Mo(110)/a-SiO₂/Mo(110) (+1.8 O/nm²), Mo atom (bonded to 1 O at 2.38 Å, 1 B at 2.44 Å and 9 Mo at 2.61 to 3.19 Å; bonded to the added B; in the electrode's outer plane) at interstitial B (1.7 Å into the amorphous SiO2 from the electrode's outer plane) in a stack by PBEsol ΔSCF on r²SCAN geometries (remark: atoms' shifts narrowly missed their lab check; one small model of the interface; the stack has a lower, rebuilt form; includes a wider rearrangement of the stack) -> core-level Mo 3d5/2 binding energy (from the Fermi level, calibrated to one measured line) 228.04 eV, core-level Mo 3d binding-energy shift (relative to the mean line inside the electrode without the defect) -0.09 eV, initial-state part of the Mo 3d shift (relative to the mean line inside the electrode without the defect) 0.04 eV, final-state (screening) part of the Mo 3d shift (relative to the mean line inside the electrode without the defect) -0.13 eV
cubic Mo₃Al (Pm3̄n), vacancy-assisted vanadium migration, on Mo's site, paired with a vacancy of Mo by optB86b-vdW on r²SCAN geometries (remark: the same calculation in r2SCAN missed its lab check; an upper bound) -> activation energy of diffusion at a fixed vacancy concentration 3.15 eV
amorphous In-Ga-Zn oxide (In:Ga:Zn = 1:1:2), Zn atom (with a share of the trapped electrons; neighbours O at 1.90, 2.02 and 2.09 Å; nearest metal Ga at 2.46 Å; 1.81 Å from the defect) at an O vacancy with one H 2.1 Å away (charge -1; as H on metal; the missing O was bonded to 1 Ga and 3 Zn; the metals nearest to the vacant site are Ga at 1.5 Å, Zn at 1.7 Å, Zn at 1.8 Å, Zn at 2.0 Å and Zn at 3.3 Å) by LAK ΔSCF on r²SCAN geometries (remark: not checked against measurements; a learned potential made the glass; it may ionize in a larger cell; metals trap two of the electrons, and in HSE06 such forms are almost never as stable as charge +1; without the cell's charged background, about 0.2 eV higher per unit of positive charge) -> core-level Zn 2p binding-energy shift (relative to its element's mean in the defect-free film) -0.06 eV
OOH adsorbed on the Rh(111) surface precovered with 9.9 × 10^14 CO/cm², 1.01 nm² cell by rev-vdW-DF2 (remark: an adsorbed state may be short-lived) -> shortest bond from adsorbate O to surface Rh 2.13 Å, O-O bond length within the adsorbate 1.47 Å, O-H bond length within the adsorbate 0.99 Å
surface-bound AlCl₂I on aluminum-terminated Ni₂Al₃(101̄1) by rev-vdW-DF2 -> shortest bond from adsorbate Al to surface Al 2.52 Å, shortest bond from adsorbate Cl to surface Al 2.38 Å, shortest bond from adsorbate I to surface Al 2.78 Å, longest Al-Cl bond length within the adsorbate 2.35 Å, Al-I bond length within the adsorbate 2.74 Å
a-InGaZnO (In:Ga:Zn = 1:3:6), O atom (bonded to 4 Zn at 2.02 to 2.06 Å), defect-free, quenched sample 8 by LAK on r²SCAN geometries (remark: such values missed their lab check; a learned potential made the glass) -> quadrupole coupling C_Q of ¹⁷O -1.39 MHz
glassy TiO₂, reaction Ti-O + H2S → Ti-SH + H-O of one molecule with one Ti-O bond, at one 1.96 Å bond picked as typical, with the attacked Ti bonded to 6 O, and the leaving O to 3 Ti at angles of 99° and 102° to the bond by r²SCAN on r²SCAN+rVV10 geometries (remark: barely checked against measurements; a learned potential made the glass; other bonds change too; probably about 0.2 eV too low, to judge by coupled cluster on molecules; the search is unsure in glasses with a metal; the attacked bond doesn't fully break) -> transition-state energy (relative to the free gas and the empty glass) 3.74 eV, activation barrier (from the molecule's lowest state beside the bond) 0.79 eV
α-cristobalite SiO2(101) with 4.9 single silanols per nm², Sb atom (in ClHOSb; bonded to O and Cl, and to O of the surface) of the adsorbed product of the step O-SbCl2* + H2O → O-SbCl(OH)* + HCl (earlier: SbCl3 binds at O-H and loses Cl as HCl), coverage 0.61 per nm² by r²SCAN ΔSCF on r²SCAN+rVV10 geometries (remark: its lab check passed, but had no case like this; its calibration, in a metal, may not carry over; the product may have lower forms; less sure, as electrons probably drifted into a level that the hole pulls down) -> core-level Sb 3d5/2 binding energy (from the vacuum level of the adsorbate-free surface, calibrated to one measured line) 536.78 eV
diamond cubic Si, Au on a lattice site neighboring interstitial Fe, charge 0, spin 3/2, about Cs symmetry, nucleus: Si with 4 Si at 2.34 to 2.35 Å, 4.74 Å from the atom with the most spin, mean of 2 alike by r²SCAN on HSE06 geometries -> net spin on the atom (in its Voronoi cell) 0.026 electrons
borophosphosilicate glass with three B and two P to 14 Si (modelled as Si28B6P4O75), reaction P=O + HCl → P(Cl)-OH of one molecule with one P=O bond, at one 1.46 Å bond picked as typical, with the attacked P bonded to 4 O, and the double bond's O to 1 P by rev-vdW-DF2 on r²SCAN+rVV10 geometries (remark: the same calculation in r2SCAN+rVV10 missed its lab check on reaction energies; the glass is a bond-switching model; the molecule splits at another bond first) -> reaction energy (from the free gas and the empty glass, negative if favourable) 0.83 eV
rutile SnO₂, Hg at the Sn position, net spin 2 μB at charge 0 and 1 μB at charge -1 by HSE06 (remark: such energies were too low in their lab check) -> vertical emission energy if radiative (electron capture at charge 0) 0.49 eV, vertical photoionization energy (electron release from charge -1) 2.03 eV, vertical emission energy if radiative (hole capture at charge -1) 0.83 eV, vertical photoionization energy (hole release from charge 0) 2.37 eV
reaction Ru(C2H5)Cp(CO)2* + O* → Ru(C2H5)Cp(CO)* + CO2* on Ru(10-15) precovered with 5.9 O per nm², 1.69 nm² cell by RPBE//rev-vdW-DF2 (remark: the layer rearranges into a higher form than its reference, and a lower one may exist; the barrier may be far too high, as the path may not begin at the reactant's lowest pose; the search may have missed a lower arrangement of the layer; the barrier may be too low, as DFT didn't follow the whole path; DFT didn't follow the whole path) -> activation barrier from the separately adsorbed reactants 1.56 eV
Co(CH₂CHCH₂)(CO)₂* dissociation into Co(CH₂CHCH₂)(CO)* and CO* on the Co/Si-terminated CoSi₂(110) surface by harmonic transition-state theory on r²SCAN+rVV10//rev-vdW-DF2 (remark: the same calculation in rev-vdW-DF2 missed its lab check on barriers; the saddle is mainly another motion than the bond's breaking) -> log10 of the forward rate constant in s⁻¹ (200 °C) 6.5, log10 of the forward rate constant in s⁻¹ (300 °C) 7.6, log10 of the forward rate constant in s⁻¹ (400 °C) 8.4, log10 of the backward rate constant in s⁻¹ (300 °C, per site at unit coverages) 3.3
Pt(111)/w-AlN(0001)/Pt(111) capacitor in short circuit, 8 cation planes thick, fcc Pt strained to fit the film, abrupt single-domain model, with 1 N added for each outermost cation at its top interface, polarized toward the top interface, at the interface that the polarization points away from by r²SCAN+rVV10 (remark: not checked against measurements; an electrode reconstructed) -> distance from the film's outermost cations to the electrode's first plane 2.62 Å, buckling of the electrode's first plane 0.34 Å, Bader charge of the nearer half of the electrode 1.06 e/nm², mean Bader charge of the film's outermost N -1.95 e, greatest height of the film's N beyond its outermost cations 0.51 Å
wurtzite AlN (P6₃mc), Si at the Al position neighboring an Al vacancy, charge +1, C1 symmetry, local vibrational mode: the only one, mainly a stretch of N-Si by RPBE at r²SCAN's lattice (remark: the ground state's spin is unsure; may lie within the host's longitudinal optical band) -> harmonic wavenumber 873 cm-1
a-Ga-Zn-O (cation ratio Ga:Zn = 1:5), O atom (bonded to 1 Ga and 2 Zn at 1.83 to 1.98 Å) (the lower in coupling of 2 such), defect-free, quenched sample 5 by LAK on r²SCAN geometries (remark: such values missed their lab check; a learned potential made the glass) -> quadrupole coupling C_Q of ¹⁷O -4.71 MHz
monoclinic HfO₂ (P2₁/c), S at the O position neighboring an O vacancy, charge -1, spin 1/2, on the O site with 3 Hf at a mean 2.08 Å and the O site with 3 Hf at a mean 2.08 Å, about C1 symmetry, nucleus: Hf with 6 O at 2.04 to 2.31 Å and 1 S at 2.40 Å, 4.46 Å from the atom with the most spin by PBEsol on HSE06 geometries (remark: this charge is never the stable one) -> net spin on the atom (in its Voronoi cell) 0.019 electrons
wurtzite InN (P6₃mc), Mn at the In position by DD-RSH-CAM -> distance from the Mn atom to its nearest neighbour, N (charge +2) 1.95 Å, displacement of the Mn atom from the lattice site (charge +2) 0.01 Å, distance from the Mn atom to its nearest neighbour, N (charge +1) 1.97 Å, displacement of the Mn atom from the lattice site (charge +1) 0.01 Å, distance from the Mn atom to its nearest neighbour, N (charge 0) 2.00 Å, displacement of the Mn atom from the lattice site (charge 0) 0.04 Å
bare θ-TaN(0001), ending in Ta, ordered monolayer of the carboxylic acid C11H5F17O2 (R-COOH → RCOO* + ½ H2, R = 1H,1H,2H,2H-perfluorodecyl), 3.84 molecules per nm², 2 per cell by rev-vdW-DF2 (remark: this kind of calculation missed its lab check; such changes were mostly too negative; a carboxylate has bent over, and binds through its carbon too) -> change in work function on coating -0.55 eV
orthorhombic ZrSi₂ (Cmcm), Sn at the Zr position, rich limits set by the pure elements or spontaneous vacancies, ignoring other compounds by r²SCAN (remark: not checked against measurements) -> solution energy (Zr-rich, Sn from bulk Sn) 4.82 eV, solution energy (Si-rich, Sn from bulk Sn) 3.23 eV
*CH₃NC(CH₃)O + *O → *CH₃C(O)NCH₂ + *OH on Cu(111) by harmonic transition-state theory on r²SCAN+rVV10//rev-vdW-DF2 (remark: the same calculation in rev-vdW-DF2 missed its lab check on barriers) -> log10 of the forward rate constant in s⁻¹ (200 °C, per site at unit coverages) 1.6, log10 of the forward rate constant in s⁻¹ (300 °C, per site at unit coverages) 3.5, log10 of the forward rate constant in s⁻¹ (400 °C, per site at unit coverages) 4.8, log10 of the backward rate constant in s⁻¹ (300 °C, per site at unit coverages) 4.3
the second transition state in the aqueous cleavage of the Si-O bond of Si(OH)F2-OSi(OH)3 (a cluster model of SiO2) by F⁻ with NH4⁺, 3 further explicit waters, etchant at 1 mol/L, its parts already together, associative path; at this point: Si-O forms by ωB97M-V/SMD//B3LYP-D4 -> Si-O Wiberg bond order (bond to the leaving group) 0.63, intrinsic atomic orbital charge on the central Si 1.97 e, intrinsic atomic orbital charge on the leaving O -1.04 e, Si-O Wiberg bond order (forming bond) 0.12
protonolysis reaction InH₂F(g) + H₂(g) → InH₃(g) + HF(g) by ωB97X-D3(BJ) -> In-H distance (new bond in the first product) 1.72 Å, In-H Mayer bond order (new bond in the first product) 0.96, Hirshfeld charge on the In in the first product 0.45 e, H-F distance (new bond in the second product) 0.93 Å, H-F Mayer bond order (new bond in the second product) 0.97
hexagonal NbSi₂ (P6₂22), interstitial Co by optB86b-vdW on r²SCAN geometries (remark: not checked against measurements) -> solution energy (against bulk Co) 0.92 eV